Crystal  Method  Remark  Thermal conductivity (Allen-Feldman, 300 K) [W/(m K)]  Thermal diffusivity D at T = 300 K [mm²/s]
a-GeO₂-PbO (50 mol% PbO, balance GeO₂)  r2SCAN+rVV10  a learned potential made the glass; this method failed its lab check; its conductivities tend to be low  0.397  0.204